First-principles data

We ran PBEsol on Sr$_2$TiSnO$_6$ (space group P4/mmm, tetragonal) (sheared by +3.38% between the [001] and [100] axes) and found that its average nearest-neighbor distance is 2.125 Å, its d$_{min}$(Sn–first shell) is 1.995 Å and its distance from Sn to its farthest first-shell neighbor is 2.034 Å. We ran PBEsol on Nb$_2$CN (space group Pmmn, orthorhombic) (+2% [001] uniaxial strain, lateral dimensions fixed) and found that its average nearest-neighbor distance is 2.192 Å, its d$_{min}$(Nb–first shell) is 2.189 Å and its distance from Nb to its farthest first-shell neighbor is 2.289 Å. We ran PBE+D3(BJ) on AlBNAs (space group Pmm2) (on the lattice of AlBNP) and found that its average nearest-neighbor distance is 1.664 Å and its average first-shell bond length around the As site is 1.929 Å. We ran PBEsol on Ag$_{12}$Sn$_3$Sb (space group Pmm2, orthorhombic) (+1.5% [100] uniaxial strain, lateral dimensions fixed) and found that its average nearest-neighbor distance is 2.929 Å, its d$_{min}$(Sb–first shell) is 2.979 Å and its distance from Sb to its farthest first-shell neighbor is 3.015 Å. When SnGeO4 (space group Pmn21) (+4.5% uniaxial strain along [100], other dimensions held) is calculated with PBEsol, the average nearest-neighbor distance is 1.960 Å, the d$_{min}$(Ge–first shell) is 1.877 Å and the distance from Ge to its farthest first-shell neighbor is 2.026 Å. We ran PBE on ordered Sn$_{0.5}$Si$_{0.5}$O$_2$ (space group Cmmm, orthorhombic) (sheared by +3.6% between the [100] and [001] axes) and found that its average nearest-neighbor distance is 1.849 Å, its d$_{min}$(Si–first shell) is 1.775 Å and its distance from Si to its farthest first-shell neighbor is 1.881 Å. When ordered SnS$_{0.6}$Te$_{0.4}$ (space group I4/mmm, tetragonal) (using the Pb$_5$S$_3$Te$_2$ cell parameters) is calculated with LDA, the average nearest-neighbor distance is 2.898 Å and the mean bond length between the Sn site and its 6 nearest neighbours is 3.046 Å. When SbB2N3 (space group P3m1) (on the lattice of AlB2N3) is calculated with rev-vdW-DF2, the average nearest-neighbor distance is 1.712 Å and the average first-shell bond length around the Sb site is 2.153 Å. We ran rVV10 on WHfSTe3 (space group P3m1) (on the lattice of WMoSTe3) and found that its average nearest-neighbor distance is 2.730 Å and its mean bond length between the Hf site and its 6 nearest neighbours is 2.886 Å. We ran PBEsol on InAlO3 (space group P63/mmc) (+2% biaxial strain in the (0001) plane, other dimensions held) and found that its average nearest-neighbor distance is 1.960 Å, its d$_{min}$(O–first shell) is 1.895 Å and its distance from O to its farthest first-shell neighbor is 1.917 Å. When SnSSe (space group P-6m2, hexagonal) (using the MoSSe cell parameters) is calculated with PBE+D3(BJ), the average nearest-neighbor distance is 2.694 Å and the mean bond length between the Sn site and its 6 nearest neighbours is 2.694 Å. We ran PBE on an ultrathin sheet of MoS$_2$ (uniaxial ΔL/L$_0$ = +1.5% along the in-plane direction orthogonal to a shortest lattice vector) and found that its average nearest-neighbor distance is 2.412 Å, its thickness t measured between outermost atomic centres is 3.113 Å, its d$_{min}$(S–first shell) is 2.412 Å, its distance from S to its farthest first-shell neighbor is 2.425 Å and its lateral strain ε$_{lat}$ (in-plane) is -0.348 %. We ran PBEsol on Ga3P2As (space group Cc) (on the lattice of In3P2As) and found that its average nearest-neighbor distance is 2.551 Å and its mean bond length between the Ga site and its 4 nearest neighbours is 2.576 Å. When TiCrN$_2$ (space group P3m1, trigonal) (+1.5% [0001] uniaxial strain, lateral dimensions fixed) is calculated with PBE, the average nearest-neighbor distance is 1.959 Å, the d$_{min}$(Ti–first shell) is 1.984 Å and the distance from Ti to its farthest first-shell neighbor is 1.988 Å. When an ultrathin sheet of BiNbS$_2$Se$_2$ (under an in-plane biaxial strain of +1.5%) is calculated with PBEsol, the average nearest-neighbor distance is 2.521 Å, the thickness t measured between outermost atomic centres is 3.094 Å, the d$_{min}$(Se–first shell) is 2.692 Å and the distance from Se to its farthest first-shell neighbor is 2.841 Å. When SnCSi2O8 (space group C2) (on the lattice of GeCSi2O8) is calculated with PBE, the average nearest-neighbor distance is 1.561 Å and the mean bond length between the Sn site and its 4 nearest neighbours is 1.964 Å. We ran PBE on CaPbTi$_2$O$_6$ (space group P4mm, tetragonal) (+1.5% [110] uniaxial strain, lateral dimensions fixed) and found that its average nearest-neighbor distance is 1.978 Å, its d$_{min}$(Pb–first shell) is 2.484 Å and its distance from Pb to its farthest first-shell neighbor is 2.827 Å. When MnNbP2 (space group P-3m1) (on the lattice of MnVP2) is calculated with PBEsol, the average nearest-neighbor distance is 2.275 Å and the mean bond length between the Nb site and its 6 nearest neighbours is 2.443 Å. We ran r2SCAN on a sheet of GaTe and found that its average nearest-neighbor distance is 2.554 Å, its thickness t measured between outermost atomic centres is 4.947 Å, its cell length a is 4.088 Å and its mean bond length between the Te site and its 3 nearest neighbours is 2.674 Å. When PtCoNi$_2$Ge$_2$Si$_2$ (space group Pm, monoclinic) (-1.5% biaxial strain parallel to (010), zero out-of-plane strain) is calculated with PBEsol, the average nearest-neighbor distance is 2.292 Å, the d$_{min}$(Ni–first shell) is 2.253 Å and the distance from Ni to its farthest first-shell neighbor is 2.769 Å. We ran r2SCAN on ordered PbSe$_{0.5}$Te$_{0.5}$ (space group Pm, monoclinic) (+3% biaxial strain parallel to (010), zero out-of-plane strain) and found that its average nearest-neighbor distance is 3.049 Å, its d$_{min}$(Se–first shell) is 2.936 Å and its distance from Se to its farthest first-shell neighbor is 3.566 Å. When an ultrathin sheet of WPI (under an in-plane biaxial strain of -3%) is calculated with PBE, the average nearest-neighbor distance is 2.562 Å, the thickness t measured between outermost atomic centres is 3.557 Å, the d$_{min}$(W–first shell) is 2.421 Å and the distance from W to its farthest first-shell neighbor is 2.421 Å. We ran PBE on ordered TiGa$_{0.25}$Al$_{0.75}$ (space group Pmmm, orthorhombic) (+1.5% biaxial strain parallel to (010), zero out-of-plane strain) and found that its average nearest-neighbor distance is 2.818 Å, its d$_{min}$(Ga–first shell) is 2.819 Å and its distance from Ga to its farthest first-shell neighbor is 2.867 Å. When B20 NiSi (space group P2$_1$3, cubic) (+2.4% [001] uniaxial strain, lateral dimensions fixed) is calculated with PBEsol, the average nearest-neighbor distance is 2.359 Å, the d$_{min}$(Ni–first shell) is 2.359 Å and the distance from Ni to its farthest first-shell neighbor is 2.462 Å.